Computed values

NbTi$_{2}$TaO$_{8}$ (Pmmm) was studied in HSE06, where its net spin moment equals 0.2 Bohr magnetons per atom.
Fe$_{2}$AsCl (P4mm) was studied in rev-vdW-DF2, where its net spin moment equals 1.2 Bohr magnetons per atom.
Rb2Pb2Sn2O7 (P-3) was studied in PBEsol, where its atomic volume equals 21 Å3/atom.
Within PBE, TaYO$_{4}$ (P2$_{1}$) is found to have a m$_{e}$* of 1.59 m₀.